{"compound": "Mg4Pd5Bi", "space_group": "P4/mmm", "method": "TM", "electronic density of states near the Fermi level (within about 0.2 eV) [states/eV per atom]": 0.381}
{"compound": "Ta4WC2N3", "space_group": "P3m1", "system": "point defect Nb_Ta (site 2 of 4), 1 in 16", "method": "r2SCAN+SOC", "remark": "doubtful: it includes the strain energy of another functional's geometry", "substitutional energy [eV]": 0.04}
{"compound": "Pb4Sn3S6Se", "space_group": "Cm", "system": "neutral point defect v_Pb (site 1 of 4), 42-atom cell", "method": "DFT-HSE06", "calculated largest eigenvalue gap in the neighborhood of the Fermi level [eV]": 0.568, "calculated highest occupied to lowest unoccupied eigenvalue gap [eV]": 0.000}
{"compound": "Mg2Au4CuSn", "space_group": "R-3m", "system": "neutral point defect v_Mg, 32-atom cell, from the pure elements", "method": "DFT-PBEsol", "ΔE_f [eV]": 1.06}
{"compound": "CoSeBr", "space_group": "C2/m", "method": "rVV10", "hole eff. mass (directional harmonic avg.) [m_0]": 1.558, "G_VRH [GPa]": 19.46, "modulus of elasticity (Hill average) [GPa]": 49.95, "ν_H": 0.283}
{"compound": "K3WS4", "space_group": "I-43m", "system": "neutral point defect S_W, 32-atom cell", "method": "DFT-r2SCAN", "electronic density of states near the Fermi level (within about 0.4 eV) [states/eV per atom]": 0.407}
{"compound": "Ga3InAs3Sb", "space_group": "Cm", "method": "DFT-r2SCAN", "calculated band gap E_g [eV]": 0.00}
{"compound": "CoNi3B4", "space_group": "Pm", "method": "PET-OMat-S (machine-learned potential)", "polycrystalline shear wave velocity [km s⁻¹]": 3.927, "Debye temperature (elastic) [K]": 655.3}
{"compound": "MgZn2O3", "space_group": "Amm2", "system": "point defect Ga_Zn (site 3 of 4), 1 in 8", "method": "rVV10", "substitutional energy [eV]": 0.22}
{"compound": "La5Ta2O12", "space_group": "C2/m", "method": "DFT-r2SCAN", "average bond length from Ta to its 6 closest atoms [Å]": 2.037}
{"compound": "Ba2HgSb2", "space_group": "Cmc21", "system": "(1 0 0) slab, 4.9 Å film", "method": "DFT-PBEsol", "calculated band gap E_g [eV]": 1.13}
{"compound": "RbMgBiCl6", "space_group": "P312", "system": "neutral point defect Ar_i, 27-atom cell, from the pure elements", "method": "DFT-PBEsol", "ΔE_f [eV]": 0.44}
{"compound": "HfV2O6", "space_group": "C2/m", "system": "(1 1 0) slab, 12.9 Å film", "method": "DFT-r2SCAN", "net spin moment [μB per atom]": 0.22}
{"compound": "sodium tetraiodoaluminate", "space_group": "I-4", "method": "DFT-PBEsol", "calculated minimum direct band gap [eV]": 3.765}
{"compound": "Sc4RuAg", "space_group": "P4/mmm", "system": "point defect Os_Ru, 1 in 4", "method": "r2SCAN+SOC", "substitutional energy [eV]": 0.24}
{"compound": "lithium niobite", "space_group": "P63/mmc", "system": "point defect Re_Nb, 1 in 8", "method": "DFT-r2SCAN", "unit-cell parameter a [Å]": 2.885, "c [Å]": 10.51, "average distance from the dopant site to its 6 nearest neighbors [Å]": 2.129, "atomic volume change ΔΩ/Ω_0 [%]": -0.479}
{"compound": "SnHgS2", "space_group": "P-3m1", "system": "(10-10) slab, 12.6 Å film", "method": "r2SCAN+D3(BJ)-ATM", "surface energy per unit area [J m-2]": 0.39}
{"compound": "HfPdNi", "space_group": "I4mm", "system": "(110) surface, 4.6 Å film", "method": "mBEEF", "work function Φ [eV]": 4.10}
{"compound": "Fe4Co3", "space_group": "I4/mmm", "method": "DFT-r2SCAN", "unit-cell parameter a [Å]": 2.836, "c [Å]": 19.98, "volumetric mass density [g/cc]": 8.271, "mean nearest-neighbour distance [Å]": 2.453, "minimum distance between any two atoms [Å]": 2.451}
{"compound": "TiTaIr2Co4", "space_group": "P4mm", "system": "point defect Ru_Ir, 1 in 8", "method": "SCAN+rVV10", "remark": "doubtful: it includes the strain energy of another functional's geometry", "substitutional energy [eV]": 0.86}
{"compound": "ZrIrSn", "space_group": "P-62c", "system": "point defect Mn_Ir (10-fold site), 1 in 12", "method": "SCAN+rVV10", "electronic density of states near the Fermi level (within about 0.4 eV) [states/eV per atom]": 0.391}
{"compound": "ScPt5Zn4", "space_group": "P4/mmm", "system": "(1 1 0) slab, 8.2 Å film", "method": "vdW-DF-C09", "remark": "doubtful", "electronic density of states near the Fermi level (within about 0.2 eV) [states/eV per atom]": 0.488}
{"compound": "Ag3Te2", "space_group": "P-421m", "system": "(0 0 1) slab, 15.4 Å film", "method": "MS-B86bl", "electronic density of states near the Fermi level (within about 0.2 eV) [states/eV per atom]": 0.687}
{"compound": "CaMnF6", "space_group": "R-3", "system": "neutral point defect Mn_Ca, 32-atom cell, from the pure elements", "method": "DFT-PBEsol", "ΔE_f [eV]": 4.80}
{"compound": "W2RuCuAl4", "space_group": "Pmm2", "system": "neutral point defect v_Al (next to 6 Al, 2 Ru and 4 W), 32-atom cell, from the pure elements", "method": "DFT (LDA)", "remark": "doubtful: it includes the strain energy of another functional's geometry", "ΔE_f [eV]": 2.79}
{"compound": "V5Tl", "space_group": "Cmmm", "method": "PET-OMat-S (machine-learned potential)", "cell volume per atom [Å^3/atom]": 15.0}
{"compound": "magnesium cyanamide", "space_group": "I-42d", "system": "point defect B_C, 1 in 8", "method": "DFT-PBEsol", "substitutional energy [eV]": 1.14}
{"compound": "nickel pyrovanadate", "space_group": "C2/m", "method": "HSE12", "net spin moment [μB per atom]": 0.36}
{"compound": "V4C2PS", "space_group": "P-6m2", "system": "neutral point defect S_C, 32-atom cell", "method": "DFT-r2SCAN", "electronic density of states near the Fermi level (within about 0.4 eV) [states/eV per atom]": 0.620}
{"compound": "HfFe6Zn6", "space_group": "C2/m", "system": "neutral Fe vacancy (site 2 of 2), 26-atom cell, from the pure elements", "method": "DFT-HSE06", "remark": "doubtful: it includes the strain energy of another functional's geometry", "ΔE_f [eV]": 0.72}
{"compound": "Ni5Ge", "space_group": "Cmmm", "system": "(0 1 0) slab, 20.7 Å film", "method": "DFT-r2SCAN", "electronic density of states near the Fermi level (within about 0.2 eV) [states/eV per atom]": 0.896, "spin polarization near the Fermi level [%]": -55.31, "largest local magnetic moment (spin contribution) [μ_B]": 0.425}
{"compound": "ZrTi2Al5", "space_group": "I4/mmm", "method": "HISS", "electronic density of states near the Fermi level (within about 0.4 eV) [states/eV per atom]": 0.340}